Simulation summary

DFT (r2SCAN) predicts that a (100) slab of W2NiP3 [C2/m] (film thickness 12.1 Å) has a surface energy γ of 1.97 J/m².
BEEF-vdW gives a (100) slab of Pt5Cu2Ga [Pbam] (film thickness 8.1 Å) (remark: doubtful: it includes the strain energy of another functional's geometry) a surface energy γ of 1.76 J/m².
PET-OMat-S (machine-learned potential) gives a (101) slab of La5Cu4Zn [P4/mmm] (film thickness 10.6 Å) a surface energy γ of 0.84 J/m².
DFT (r2SCAN) predicts that a (11-20) slab of Zn2Al3 [P-3m1] (film thickness 9.8 Å) has a surface energy γ of 0.91 J/m².
PET-OMAD-S (machine-learned potential) predicts that a (11-20) slab of Y2PTe [R-3m] (film thickness 4.1 Å) has a surface energy γ of 1.07 J/m².
MACE-MPA-0 (machine-learned potential) predicts that a (11-20) slab of ordered Ga0.5Al0.5As [P-3m1] (film thickness 11.2 Å) has a surface energy γ of 0.09 J/m².
DFT-PBEsol predicts that a (100) slab of ordered Mg0.75Zn0.25O [Imm2] (film thickness 3.5 Å) has a surface energy γ of 1.17 J/m².
DFT (LDA) predicts that the (110) surface of CrFeSi [F-43m] (16.8 Å film) (remark: doubtful: it includes the strain energy of another functional's geometry) has a surface energy γ of 3.14 J/m².
SevenNet-0+D3(BJ) (machine-learned potential) predicts that a (001) slab of Ti2GeO6 [P42/mnm] (film thickness 8.8 Å) has a surface energy γ of 1.79 J/m².
rev-vdW-DF2 gives a (010) slab of Sr2Cu2HfSe5 [C2/m] (film thickness 6.0 Å) (remark: doubtful: it includes the strain energy of another functional's geometry) a surface energy γ of 0.80 J/m².
r2SCAN+SOC predicts that the (110) surface of MgLa2 [P4/mmm] (5.3 Å film) (remark: doubtful: it includes the strain energy of another functional's geometry) has a surface energy γ of 0.76 J/m².
PET-OMat-S (machine-learned potential) predicts that a (100) slab of YTi2Al4 [I4/mmm] (film thickness 3.4 Å) has a surface energy γ of 1.70 J/m².
DFT (r2SCAN) gives the (10-11) surface of W6Ni7 [R-3m] (8.0 Å film) a surface energy γ of 3.22 J/m².
hybrid DFT (HSE06) predicts that a (001) slab of PdAgF4 [P21/c] (film thickness 5.6 Å) (remark: doubtful: it includes the strain energy of another functional's geometry) has a surface energy γ of 0.37 J/m².
r2SCAN+rVV10 gives a (110) slab of LaCoPdP2 [P4/nmm] (film thickness 4.1 Å) a surface energy γ of 1.42 J/m².
hybrid DFT (HSE06) gives a (11-20) slab of Ta2NbSiC4 [P3m1] (film thickness 4.9 Å) (remark: doubtful: it includes the strain energy of another functional's geometry) a surface energy γ of 1.92 J/m².
r2SCAN+rVV10 predicts that the (11-20) surface of SrPtTeO6 [P312] (10.5 Å film) (remark: doubtful: it includes the strain energy of another functional's geometry) has a surface energy γ of 1.75 J/m².
vdW-DF2 predicts that a (11-20) slab of MgPb2SSe2 [P3m1] (film thickness 10.2 Å) (remark: doubtful: it includes the strain energy of another functional's geometry) has a surface energy γ of 0.40 J/m².
HSEsol predicts that a (10-10) slab of BaCu2Al [P63/mmc] (film thickness 3.7 Å) (remark: doubtful: it includes the strain energy of another functional's geometry) has a surface energy γ of 1.11 J/m².
DFT (r2SCAN) predicts that a (001) slab of Ba2Pb [Pnma] (film thickness 15.9 Å) has a surface energy γ of 0.73 J/m².
hybrid DFT (HSE06) predicts that a (100) slab of LaRuPdSi2 [I-4m2] (film thickness 8.2 Å) (remark: doubtful: it includes the strain energy of another functional's geometry) has a surface energy γ of 1.66 J/m².
DFT (LDA) gives a (010) slab of La6PSb5 [C2/m] (film thickness 20.3 Å) (remark: doubtful: it includes the strain energy of another functional's geometry) a surface energy γ of 1.07 J/m².
DFT (LDA) predicts that a (110) slab of CaSiN2 [I-42d] (film thickness 9.2 Å) (remark: doubtful: it includes the strain energy of another functional's geometry) has a surface energy γ of 1.90 J/m².
MEAM (force field) gives a (11-20) slab of Mn3Fe5 [R-3m] (film thickness 4.8 Å) a surface energy γ of 2.00 J/m².